At the PBEsol+DMFT level, the (001) surface of ZrNi4P2 [P42/mnm] (5.3 Å film) shows a largest lasting moment of a d shell in the paramagnet of 0.105 μB, a largest instantaneous moment of a d shell of 1.005 μB and a mass enhancement of the quasiparticles of 1.397.

At the PBEsol+DMFT level, cohenite (Fe3C) shows a largest lasting moment of a d shell in the paramagnet of 1.139 μB, a largest instantaneous moment of a d shell of 2.087 μB and a mass enhancement of the quasiparticles of 2.451.

According to PBEsol+DMFT, the (11-20) facet of Cr2GaN [R3m, #160] (5.7 Å thick film) has a largest lasting moment of a d shell in the paramagnet of 2.876 μB and a largest instantaneous moment of a d shell of 3.254 μB.

According to PBEsol+DMFT, MnAg4Pt4 [Cm] has a largest lasting moment of a d shell in the paramagnet of 4.022 μB and a largest instantaneous moment of a d shell of 4.112 μB.

At the PBEsol+DMFT level, a Sb-for-Bi substitution in NiPtBi2O8 [P2/m, #10] (1/4 substitution) shows a largest lasting moment of a d shell in the paramagnet of 1.784 μB and a largest instantaneous moment of a d shell of 1.852 μB.

According to PBEsol+DMFT, the (110) facet of MnFe3 [P4/mmm, #123] (5.9 Å thick film) has a largest lasting moment of a d shell in the paramagnet of 2.898 μB and a largest instantaneous moment of a d shell of 3.261 μB.

At the PBEsol+DMFT level, a neutral Cr monovacancy in MnCr2Se4 [P-1, #2] (28-atom host supercell) shows a largest lasting moment of a d shell in the paramagnet of 4.369 μB and a largest instantaneous moment of a d shell of 4.451 μB.

According to PBEsol+DMFT, the (110) facet of Ru2CoCuAl2 [P4/mmm, #123] (6.1 Å thick film) has a largest lasting moment of a d shell in the paramagnet of 0.454 μB, a largest instantaneous moment of a d shell of 1.535 μB and a mass enhancement of the quasiparticles of 1.537.

According to PBEsol+DMFT, CrFe3Sb4 [P-3m1, #164] has a largest lasting moment of a d shell in the paramagnet of 2.997 μB and a largest instantaneous moment of a d shell of 3.334 μB.

At the PBEsol+DMFT level, CaNi4O8 [R-3m, #166] shows a largest lasting moment of a d shell in the paramagnet of 1.732 μB and a largest instantaneous moment of a d shell of 1.811 μB.

At the PBEsol+DMFT level, a neutral Au vacancy (site 2 of 5) in MgMnAu14 [P4/mmm] (32-atom cell) shows a largest lasting moment of a d shell in the paramagnet of 3.955 μB and a largest instantaneous moment of a d shell of 4.027 μB.

According to PBEsol+DMFT, WMo2NbC4 [Imm2, #44] has a largest lasting moment of a d shell in the paramagnet of 0.101 μB, a largest instantaneous moment of a d shell of 1.705 μB and a mass enhancement of the quasiparticles of 1.046.

According to PBEsol+DMFT, V2ZnN [P63/mmc, #194] has a largest lasting moment of a d shell in the paramagnet of 0.194 μB and a largest instantaneous moment of a d shell of 1.864 μB.

At the PBEsol+DMFT level, a Ga-for-Si substitution (next to 6 Co, 1 Fe and 6 Si) in FeCo3Si4 [R3, #146] (1/16 substitution) shows a largest lasting moment of a d shell in the paramagnet of 0.396 μB and a largest instantaneous moment of a d shell of 1.648 μB.

At the PBEsol+DMFT level, the (10-11) facet of μ-Ta7Fe6 (4.2 Å thick film) shows a largest lasting moment of a d shell in the paramagnet of 1.645 μB, a largest instantaneous moment of a d shell of 2.270 μB and a mass enhancement of the quasiparticles of 2.096.

According to PBEsol+DMFT, a neutral Ti monovacancy (site 1 of 2) in ordered Hf0.2Zr0.4Ti0.4N [I4mm, #107] (50-atom host supercell) has a largest lasting moment of a d shell in the paramagnet of 0.155 μB and a largest instantaneous moment of a d shell of 1.462 μB.

At the PBEsol+DMFT level, a Mn-for-vanadium substitution (site 6 of 6) in MgV2O4 [P3m1, #156] (1/12 substitution) shows a largest lasting moment of a d shell in the paramagnet of 4.784 μB and a largest instantaneous moment of a d shell of 4.807 μB.

At the PBEsol+DMFT level, a neutral F vacancy (next to 1 In) in Ag2InNiF8 [P2/m] (24-atom cell) shows a largest lasting moment of a d shell in the paramagnet of 1.924 μB and a largest instantaneous moment of a d shell of 1.944 μB.

At the PBEsol+DMFT level, a neutral O monovacancy in CrSnO2 [R-3m, #166] (28-atom host supercell) shows a largest lasting moment of a d shell in the paramagnet of 3.062 μB and a largest instantaneous moment of a d shell of 3.225 μB.

According to PBEsol+DMFT, the (001) facet of CoS2Cl2 [C2/m, #12] (13.9 Å thick film) has a largest lasting moment of a d shell in the paramagnet of 0.218 μB, a largest instantaneous moment of a d shell of 1.326 μB and a mass enhancement of the quasiparticles of 1.251.

According to PBEsol+DMFT, the (100) facet of HfRuSi [Pnma, #62] (6.4 Å thick film) has a largest lasting moment of a d shell in the paramagnet of 0.148 μB, a largest instantaneous moment of a d shell of 1.470 μB and a mass enhancement of the quasiparticles of 1.082.

According to PBEsol+DMFT, Mn2CoGe [F-43m, #216] has a largest lasting moment of a d shell in the paramagnet of 3.313 μB and a largest instantaneous moment of a d shell of 3.518 μB.

At the PBEsol+DMFT level, a vanadium-for-Cr substitution in CrIr3 [Pm-3m, #221] (1/8 substitution) shows a largest lasting moment of a d shell in the paramagnet of 1.104 μB and a largest instantaneous moment of a d shell of 2.276 μB.

At the PBEsol+DMFT level, Y6Ru8BiSb [P2/m, #10] shows a largest lasting moment of a d shell in the paramagnet of 0.082 μB, a largest instantaneous moment of a d shell of 1.445 μB and a mass enhancement of the quasiparticles of 1.124.